First-principles data

GaAlP<sub>2</sub> [C2], indium substituting for aluminum (site 2 of 3), 1 in 9
functional: HSE06
remark: doubtful: it includes the strain energy of another functional's geometry
substitution energy: 0.96 eV

A15 Nb<sub>3</sub>Ir, hafnium substituting for iridium, 1 in 8
functional: PET-OMAD-S (machine-learned potential)
substitution energy: 2.16 eV

Ta<sub>3</sub>RhCo<sub>8</sub> [P2/m], titanium substituting for tantalum (next to 10 Co and 2 Rh), 1 in 6
functional: r2SCAN+SOC
remark: doubtful: it includes the strain energy of another functional's geometry
substitution energy: -0.16 eV

Al<sub>4</sub>CO<sub>4</sub> (aluminum tetraoxycarbide) [Cmc2<sub>1</sub>], chlorine substituting for carbon, 1 in 4
functional: TM
remark: doubtful: it includes the strain energy of another functional's geometry
substitution energy: 2.77 eV

ZrTiSe<sub>4</sub> [P2/m], rhodium substituting for zirconium, 1 in 4
functional: rVV10
substitution energy: 3.03 eV

HInO<sub>2</sub> [P2<sub>1</sub>3], lead substituting for indium, 1 in 8
functional: r2SCAN
substitution energy: 2.59 eV

Mg<sub>3</sub>Si<sub>2</sub> [P4/mbm], germanium substituting for silicon, 1 in 16
functional: PBEsol
substitution energy: -0.22 eV

Co<sub>3</sub>Ni<sub>3</sub>Si<sub>4</sub> [Pmm2], gold substituting for nickel (next to 2 Co, 3 Ni and 6 Si), 1 in 12
functional: MACE-MPA-0 (machine-learned potential)
substitution energy: 1.02 eV

YScN<sub>2</sub> [R3m], arsenic substituting for nitrogen (site 8 of 8), 1 in 24
functional: r2SCAN+D3(BJ)-ATM
remark: doubtful: it includes the strain energy of another functional's geometry
substitution energy: 3.44 eV

AuCu3 [Pmmm], Li substituting for Au, 1 in 8
functional: HSE06
substitution energy: -0.24 eV

Ga<sub>4</sub>SeS<sub>3</sub> [P-6m2], aluminum substituting for gallium (site 3 of 4), 1 in 32
functional: r2SCAN+D3(BJ)-ATM
substitution energy: -0.55 eV

L10 NiFe [P4/mmm], Ga substituting for Fe, 1 in 16
functional: PBEsol
substitution energy: -0.72 eV

BaIn<sub>4</sub>Ge<sub>2</sub> [P4<sub>2</sub>/mnm], silicon substituting for germanium, 1 in 8
functional: PET-OMAD-S (machine-learned potential)
substitution energy: 0.42 eV

Hf<sub>2</sub>RuRh [Fm-3m], silver substituting for rhodium, 1 in 8
functional: r2SCAN+rVV10
substitution energy: 2.11 eV

Mn3GaC [R-3m], Si substituting for Ga, 1 in 7
functional: PBEsol
substitution energy: -0.40 eV

ZnWN<sub>2</sub> [P6<sub>3</sub>mc], tantalum substituting for tungsten, 1 in 8
functional: PET-OMat-S (machine-learned potential)
substitution energy: -0.86 eV

VCo3 [Pm-3m], Pt substituting for Co, 1 in 24
functional: MACE-MPA-0 (machine-learned potential)
substitution energy: -0.28 eV

Ta<sub>6</sub>AlGe [Pm-3], antimony substituting for germanium, 1 in 4
functional: PBEsol
substitution energy: 0.22 eV

Ga4Al4N7P [Pm], Si substituting for Al (site 1 of 4), 1 in 8
functional: MACE-MPA-0 (machine-learned potential)
substitution energy: 1.20 eV

CdZnO<sub>2</sub> [I-42d], aluminum substituting for zinc, 1 in 8
functional: vdW-DF-cx
remark: doubtful: it includes the strain energy of another functional's geometry
substitution energy: -3.66 eV

Ta<sub>4</sub>Nb<sub>5</sub> [P-3m1], manganese substituting for tantalum (next to 8 Nb), 1 in 16
functional: HSE06
remark: doubtful: it includes the strain energy of another functional's geometry
substitution energy: 1.71 eV

antiperovskite Rb3AuO [Pm-3m], Cd substituting for Au, 1 in 7
functional: PBEsol
substitution energy: 0.87 eV

SrAcO2I [I4mm], S substituting for I, 1 in 5
functional: SevenNet-0 (machine-learned potential)
substitution energy: 1.54 eV

2H-niobium diselenide, bromine substituting for selenium, 1 in 16
functional: r2SCAN+D3(BJ)
remark: doubtful: the cells may differ in a second way, such as a distortion that only some of them made, so their differences needn't come from the stated change
substitution energy: -0.82 eV

V<sub>7</sub>Pt [I4/mmm], tungsten substituting for vanadium (next to 4 Pt and 10 V), 1 in 28
functional: BEEF-vdW
remark: doubtful: it includes the strain energy of another functional's geometry
substitution energy: 0.18 eV

TaRuB [Pmma], hafnium substituting for tantalum (11-fold site), 1 in 12
functional: PBEsol
substitution energy: -0.74 eV

MgYPd<sub>2</sub> [P4/mmm], tin substituting for magnesium, 1 in 8
functional: mBEEF
remark: doubtful: it includes the strain energy of another functional's geometry
substitution energy: 0.17 eV

MgTi<sub>5</sub>N<sub>6</sub> [C2/m], bismuth substituting for titanium (site 1 of 3), 1 in 15
functional: r2SCAN+D3(BJ)-ATM+SOC
remark: doubtful: it includes the strain energy of another functional's geometry
substitution energy: 9.89 eV

MgPd<sub>7</sub>As<sub>2</sub>Te<sub>2</sub> [I4/mmm], phosphorus substituting for arsenic, 1 in 4
functional: PBEsol
substitution energy: -0.39 eV

HfTiSe2Te2 [P3m1], As substituting for Te (site 1 of 4), 1 in 12
functional: HSE06+D3(BJ)
substitution energy: 0.83 eV

Hf<sub>2</sub>Zr<sub>2</sub>NbN<sub>5</sub> [C2], sodium substituting for zirconium (site 1 of 2), 1 in 6
functional: r2SCAN+SOC
remark: doubtful: it includes the strain energy of another functional's geometry
substitution energy: 1.37 eV

NaTlO2 [I41/amd], Zn substituting for Na, 1 in 8
functional: PBEsol
substitution energy: 0.79 eV